Computed values

At the harmonic transition-state theory on r2SCAN+rVV10//rev-vdW-DF2 level, the surface reaction AlH(CH3)2(a) → Al(CH3)2(a) + H(a) on the Al termination of RuAl(100) in the presence of 14.9 preadsorbed Al atoms per nm² (periodic surface cell of 1.07 square nanometres) (remark: the same calculation in rev-vdW-DF2 missed its lab check on clean surfaces' barriers; the barrier may be too high, as the path starts above the reactants' lowest state; the layer is metastable) shows a log10 of the forward rate constant in s⁻¹ (200 °C) of 9.2, a log10 of the forward rate constant in s⁻¹ (300 °C) of 9.8, a log10 of the forward rate constant in s⁻¹ (400 °C) of 10.2, a log10 of the backward rate constant in s⁻¹ (300 °C, per site at unit coverages) of 10.7 and a log10 of the reaction probability per collision from the gas (300 °C) of 0.0.
At the HSE06 on r2SCAN+rVV10 geometries level, (Ca,Ta)-codoped HfO2 in the non-polar Pbcn phase, with Ca on 6.25% and Ta on 12.5% of cation sites (zero pressure, one Hf26Ta4Ca2O64 SQS) (remark: not checked against measurements) shows a calculated band gap (counting any defect levels) of 5.4 eV.
According to rev-vdW-DF2, the elementary step SiH3CH3* → CH3* + SiH3* on the Si-terminated tetragonal WSi2(112) slab bearing 18.5 W per nm² (periodic surface cell of 1.24 square nanometres) (remark: this method missed its lab check on clean surfaces' barriers; the layer is metastable; only an estimate, as no saddle converged; further bonds break past the saddle) has an energy of the transition state relative to the gas-phase reactant of -2.80 eV.
At the r²SCAN level, an O atom (bonded to 3 In; 3.60 Å from the defect) at an O vacancy holding two H (charge 0; as two H on metals; the missing O was bonded to 3 In; nearest metals In at 1.9 Å, In at 2.1 Å, In at 2.3 Å, In at 3.1 Å and Ga at 3.4 Å) in amorphous In-Ga-Zn oxide (In:Ga:Zn = 2:1:1) (remark: not checked against measurements; a learned potential made the glass; with the core hole its sign may differ) shows an initial-state O 1s binding-energy shift (relative to its element's mean in the defect-free film) of -0.55 eV and an initial-state O 1s binding-energy shift (relative to the same atom without the defect) of 0.07 eV.
At the CCSD(T)//ωB97X-D3(BJ) level, the gas-phase ion-pair formation e⁻ + TiCl2(OMe)2 → TiCl(OMe)2⁺ + Cl⁻ + e⁻ (remark: not checked against measurements; some of this molecule's thresholds have a large triples correction) shows a thermochemical threshold energy at 0 K of 7.98 eV.
According to ωB97M-V/SMD//B3LYP-D4, the aqueous cleavage of the Si-C bond of Si(OH)2F-CH3 (a cluster model of a low-k organosilicate) by H3PO4 (3 further explicit waters, etchant at 1 mol/L, associative path) (remark: this method missed its lab check) has a Gibbs energy of the reactant complex relative to the separated reactants (25 °C) of 17.7 kJ/mol, a Gibbs energy of the first transition state relative to the separated reactants (Si-O forms, 25 °C) of 47.6 kJ/mol, a Gibbs energy of the intermediate relative to the separated reactants (adduct, 25 °C) of 41.6 kJ/mol, a Gibbs energy of the second transition state relative to the separated reactants (Si-C breaks and 2 H transfers, 25 °C) of 170.1 kJ/mol and a Gibbs energy of the product complex relative to the separated reactants (25 °C) of -65.4 kJ/mol.
According to r²SCAN, Al on Ga's site with added H near the interface of amorphous Al2O3 on β-Ga2O3(-201) (β-Ga2O3, d = 0.5 Å from interface 1) (remark: one site in one model; not checked against measurements) has a passivation reaction energy (negative if exothermic) exchanging atoms with H2 molecules (Fermi level at mid-gap of β-Ga2O3) of -0.79 eV.
According to rev-vdW-DF2, the band of the symmetric Si-N stretch of NH bonded to two Si (mixed with the skeletal bend at Si bonded to C, N and two O; antisymmetric Si-O stretch of O bonded to C and Si; the higher in wavenumber of 2 such; one mode per cell) at the reacting site after the step N-H* + Si(nPr)(OMe)3 → N-Si(nPr)(OMe)2* + MeOH on β-Si3N4(0001) surface terminated with 6.0 NH2 and 6.0 NH per nm² (slab model with a cell area of 1.5 nm²) (remark: such values missed their lab check in r2SCAN+rVV10; the product may have lower forms) has a harmonic wavenumber of 789 cm-1.
At the r²SCAN level, the (Si_Hf + Si_Hf) complex in monoclinic hafnium oxide [P21/c] (overall spin moment 1 μB when the defect charge is +1, 0 μB when it is 0) (remark: this method missed its lab check) shows a transition level above valence band (+1/0) of 0.30 eV and a transition level below conduction band (+1/0) of 4.28 eV.
According to r2SCAN (VASP), N on Si's site at the extrinsic stacking fault on (111) in Si [Fd-3m] (charge 0, with its carrier, as in a heavily doped crystal) (remark: not checked against measurements) has a segregation energy (on the site nearest the fault plane, negative if bound) of -0.048 eV and a segregation energy (on the lowest site near the fault, negative if bound) of -0.061 eV.
According to DD-r2SCAN, F on O's site next to a vacancy of O in alpha-quartz SiO2 [P3221] (net spin 1 μB at charge 0 and 0 μB at charge -1, in a metastable form at charge -1) has a transition level above valence band (0/-1) of 8.16 eV and a transition level below conduction band (0/-1) of 2.42 eV.
At the r2SCAN on HSE06 geometries level, the (P_Si + N_O) complex in hafnon (hafnium silicate) (charge -1, spin 1/2, about C1 symmetry, nucleus: Si with 4 O at 1.61 to 1.63 Å, 3.65 Å from the atom with the most spin) (remark: this charge is never the stable one; the isotropic part lacks core polarization) shows an isotropic ²⁹Si hyperfine coupling a of -1.49 MHz and an axial ²⁹Si hyperfine coupling b (A∥ = a + 2b) of -0.93 MHz.
According to HSE06-D3//r2SCAN+rVV10, Si2H6 adsorbed on bare bixbyite Y2O3(111) (coverage 0.52 per nm², intact) (remark: not checked against measurements; at best metastable, as a reacted form is lower in r2SCAN+rVV10) has an adsorption energy (negative if bound) of -1.67 eV.
According to PBEsol on r2SCAN geometries, amorphous ZrSiO4 with one added Co atom (charge state q = 0, lowest-energy site per supercell, averaged over supercells) (remark: not checked against measurements; a learned potential made the glass; an electronic state is unsure) has a solution energy (against bulk Co) of 2.31 eV and a solution energy (against a free Co atom) of -3.51 eV.
At the rev-vdW-DF2 level, the reaction SiHCl3* → SiCl3* + H* on Co/Si-terminated CoSi(100) precovered with 4.3 PF3 per nm² (1.17 nm² cell) (remark: this method missed its lab check on clean surfaces' barriers; an adsorbed state may be short-lived) shows an activation barrier from the adsorbed reactant of 0.17 eV.
According to B3LYP-D4/C-PCM with no outer waters, the uncharged aqueous species [BaF(OH)(H2O)4] (roughly pentagonal pyramidal, singlet) has a bond length from Ba to F of 2.442 Å, a shortest bond length from Ba to water of 2.774 Å, a longest bond length from Ba to water of 2.871 Å and a bond length from Ba to hydroxide of 2.776 Å.
According to optB86b-vdW, the AbA–BcB stacking of bilayer WSSe with its Se-W-S sheets in Se-to-Se contact (vertical pressure Pz = 2 GPa, site labels in bottom-up order, uppercase anions) (remark: not checked against measurements) has an electrostatic potential step (vacuum above minus below) of -59.4 mV, an interlayer shear mode of rigid layers of 20.2 cm-1, an interlayer breathing mode of rigid layers of 35.8 cm-1, a splitting of the top two valence bands at K of 78 meV and a mean electrostatic potential at the upper layer's atoms minus the lower's of -56.4 mV.
At the harmonic transition-state theory on rev-vdW-DF2 level, the reaction Ru(cymene)* + O* → Ru(cyclo[C(C(CH3)2)CHCHC(CH3)CHCH])* + OH* on Ru(0001) (cymene: p-cymene) (remark: this method missed its lab check on barriers; an adsorbate's ring lies on the surface, and has nearly left its metal; the barrier may be too low, as DFT didn't follow the whole path) shows a log10 of the backward rate constant in s⁻¹ (300 °C, per site at unit coverages) of 3.2.
According to DD-PBE0, O vacancy in amorphous In–Al–Zn–O with a cation ratio In:Al:Zn of 3:1:2 (averaged over sites) (remark: a learned potential made the glass; not checked against measurements; some of its traps are shallow in r2SCAN, and may ionise in a larger cell) has a transition level below conduction band (+2/0) of 0.12 eV, a transition level below conduction band (+2/0, after any downhill hop at each charge) of -0.06 eV and a transition level below conduction band (+2/0, with both charges kept at one site) of 0.32 eV.
At the r2SCAN+rVV10 on rev-vdW-DF2 geometries level, an ordered monolayer of the thiol C8H18S (R-SH → RS* + ½ H2, R = octyl) on bare (100) surface of ZrN (packing density 4.77 molecules/nm², 1 per supercell) (remark: not checked against measurements) shows a reaction energy per molecule (from the uncoated surface and the gas, negative if favourable) of -2.65 eV and a work function of the uncoated surface of 2.28 eV.
According to r2SCAN + T-matrix and Boltzmann transport, a Pb_Zn center in indium gallium zinc oxide (ZnInGaO4) [R3m] (ordered cell, q = +2, no phonon-electron scattering, isotropic average) (remark: this method missed its lab check on dopants that give free carriers; the defect's scattering is probably a little low; the real, disordered material conducts heat much less well) has a lattice thermal conductivity at 300 K (1e17 defects/cm³) of 24.0 W/(m K), a lattice thermal conductivity at 300 K (1e18 defects/cm³) of 23.7 W/(m K), a lattice thermal conductivity at 300 K (1e19 defects/cm³) of 22.1 W/(m K), a lattice thermal conductivity at 300 K (1e20 defects/cm³) of 16.4 W/(m K) and a lattice thermal conductivity at 300 K (1e21 defects/cm³) of 8.34 W/(m K).
According to RPBE on rescaled r2SCAN geometries, a freestanding 1.31 nm (110) film of Al3Ru2 [I4/mmm] (6-layer slab at 300 K, current in the [1-1-1] direction) (remark: not checked against measurements) has a ballistic conductance per width (Fermi level shifted by -0.2 eV) of 5.79 G₀/nm, a ballistic conductance per width (Fermi level shifted by -0.1 eV) of 5.85 G₀/nm, a ballistic conductance per width (Fermi level shifted by +0.1 eV) of 6.38 G₀/nm and a ballistic conductance per width (Fermi level shifted by +0.2 eV) of 5.32 G₀/nm.
At the transition-state theory with Eckart tunneling on CCSD(T)//ωB97X-D3(BJ) level, the gas-phase protolysis GeCl2(OH)2 + H2O → GeCl(OH)3 + HCl (remark: the same calculation in ωB97M-V missed its lab check on rates; part of the path wasn't followed, so the barrier may be higher; its basis overbinds saddles with such heavy atoms, so the barrier is probably too low) shows a log10 of the rate constant in cm³ molecule⁻¹ s⁻¹ (100 °C, high-pressure limit) of -22.6, a log10 of the rate constant in cm³ molecule⁻¹ s⁻¹ (200 °C, high-pressure limit) of -20.9, a log10 of the rate constant in cm³ molecule⁻¹ s⁻¹ (300 °C, high-pressure limit) of -19.8 and a log10 of the rate constant in cm³ molecule⁻¹ s⁻¹ (400 °C, high-pressure limit) of -19.0.
At the ωB97M-V//ωB97X-D3(BJ) level, the gas-phase dissociation Se(OH)(OtBu)⁺ → Se(OH) + OtBu⁺ (rearranged) (remark: not checked against measurements) shows a dissociation energy at 0 K of 0.23 eV.